- gallium nitride (GaN), Ca_Ga-V_Ga, M_tot = 1 μ_B at q = -1, M_tot = 2 μ_B at q = -2, metastable state at q = -2: DFT (r2SCAN) (remark: one charge is never the lowest (negative U); the pair isn't bound at some charges; one charge would lose its carrier to a band; such energies were too low in their lab check) vertical excitation energy from the defect level to the CBM, initial charge state -2 0.81 eV, vertical photoluminescence energy for hole capture at charge -2 1.56 eV
- cubic Y2O3 (Ia-3), N on O's site next to a vacancy of O, charge +2, spin 1/2, about C1 symmetry, nucleus: O with 4 Y at 2.22 to 2.42 Å, 4.16 Å from the atom with the most spin: r2SCAN on HSE06 geometries CQ(¹⁷O) -1.32 MHz, N↑ − N↓ in the atom's Voronoi cell 0.019 electrons
- Nb4N3 (I4/mmm), vacancy-assisted silver migration, Nb-site substitutional–vacancy pair, vacancy also on the Nb site: DFT (r2SCAN) (remark: not checked against measurements; activation energies built on it missed their lab check) activation energy for migration within the (001) plane 3.81 eV, upper-bound activation energy for migration in three dimensions 4.67 eV, highest transition-state energy among the impurity hops, referenced to the ground-state impurity–vacancy complex 2.06 eV
- Si0.5Ge0.5(100)-(2×1):H (one H per dimer atom), etch step (*Si)Si(OH)3 + H2O(g) → *SiH + Si(OH)4(g) (H2O breaking the last Si-Si back bond; once the site has reacted with 2 H2O), cleaving the 2.35 Å bond of the Si initially bound to O (1.63, 1.64, 1.64 Å) and a second Si (2.35 Å), 1.22 nm² slab cell: r2SCAN+rVV10 (remark: one random arrangement of the alloy) Si-O distance at the transition state (a bond that the reaction forms) 1.83 Å, Si-H distance at the transition state (a bond that the reaction forms) 2.96 Å, scissile O–H bond length in the transition structure 1.00 Å, TS bond distance of the Si–Si bond cleaved in the reaction 3.01 Å
- the gas-phase oxidative addition RhH(PF3)3 + NH3 → RhH2(NH2)(PF3)3: ωB97X-D3(BJ) Rh Hirshfeld charge (first reactant) -0.06 e, d(N–H) of the reacting bond in the second reactant 1.01 Å, N-H Mayer BO (reacting bond, reactant 2) 1.00, Hirshfeld partial charge on the N atom of the second reactant -0.33 e
- SiO2/Al0.25Ga0.75N (polar faces), Al atom (bonded to 4 N at 1.79 to 1.90 Å; 1.8 Å from the defect's centre; 1.5 Å into the Al0.25Ga0.75N from the interface at the N face (000-1) of Al0.25Ga0.75N) at an N dangling bond (backed by two Ga and one Al) (charge -1; 1.0 Å into the Al0.25Ga0.75N from the interface at the N face (000-1) of Al0.25Ga0.75N) in a stack: PBEsol ΔSCF on HSE06 geometries (remark: atoms' shifts narrowly missed their lab check; one small model of the interface; the frozen core made Al's shifts 12% off in test molecules) ΔEB(Al 2p) relative to the same atom in the defect-free system -1.10 eV, initial-state part of the defect-induced Al 2p BE shift (same atom, with vs. without the defect) -1.06 eV, contribution of final-state screening to the aluminum 2p XPS shift compared with the same atom without the defect -0.04 eV
- OH-terminated β-Ga2O3(010) with 5.8 terminal OH/nm² plus 5.8 bridging OH/nm², reaction O-Sn(tBu)(NMe2)2* + H2O → O-Sn(tBu)(NMe2)(OH)* + HNMe2 (co-reactant's ligand exchange; following O-H* + Sn(tBu)(NMe2)3 → O-Sn(tBu)(NMe2)2* + HNMe2; the grafted Sn is bonded to one O and one OH of the surface), 1.37 nm² surface cell: transition-state theory on HSE06-D3(BJ)//r2SCAN+rVV10 (remark: r2SCAN+rVV10 missed its lab check on barriers; a higher saddle may lie on the way; a lower path may exist; the barrier may be largely the molecule's release from another site) log10 of the surface reaction rate constant in s⁻¹, starting from the adsorbed state, at 300 °C 5.9, log10 of the surface reaction rate constant in s⁻¹, starting from the adsorbed state, at 400 °C 7.0
- reaction Si2Cl6* → SiCl2SiCl3* + Cl* on Ni-terminated δ-Ni2Si(100) (axes b < a < c) precovered with 3.8 CO per nm², surface cell area 1.05 nm²: rev-vdW-DF2 (remark: this method missed its lab check on clean surfaces' barriers; the layer rearranges into a higher form than its reference, and a lower one may exist; DFT didn't follow the whole path; it binds differently on the clean surface; the clean surface's value is doubtful) difference in gas-referenced transition-state energy between the covered and clean surfaces (covered − clean) 0.61 eV
- amorphous In-Ga-Zn oxide (In:Ga:Zn = 1:2:1), O atom (bonded to 2 In and 1 Zn at 1.91 to 2.07 Å), defect-free, quenched sample 6: HSE06 on r2SCAN geometries (remark: such values missed their lab check; a learned potential made the glass) nuclear quadrupole coupling constant C_Q of ¹⁷O 4.41 MHz
- divanadium nitride (V2N) (P-31m), Rh_i center: optB86b-vdW on r2SCAN geometries (remark: not checked against measurements) solution energy of Rh relative to bulk Rh 4.29 eV
- aluminum nitride (AlN), Hf_Al-S_N, charge +1, spin 1/2, about Cs symmetry, nucleus: Al with 3 N at 1.85 to 1.86 Å and 1 S at 2.21 Å, 3.83 Å from the atom with the most spin: hybrid DFT (HSE06) ²⁷Al CQ 11.3 MHz, asymmetry of the EFG tensor 0.23, N↑ − N↓ in the atom's Voronoi cell 0.023 electrons, s contribution to the site's PAW-sphere spin magnetisation 0.005 electrons, p-projected spin magnetization within the atom's PAW sphere 0.009 electrons, d contribution to the site's PAW-sphere spin magnetisation 0.002 electrons
- α-alumina, Os_Al center, charge +1, spin 1, about C1 symmetry, nucleus: O with 3 Al at 1.88 to 2.07 Å and 1 Os at 2.00 Å, 2.0 Å from the atom with the most spin: r2SCAN on HSE06 geometries (remark: not fully relaxed; in a test radical the isotropic part was over 25% off the all-electron value) isotropic ¹⁷O hyperfine constant A_iso -5.32 MHz, electron–nuclear dipolar coupling constant T for ¹⁷O (A∥ = A_iso + 2T) -4.35 MHz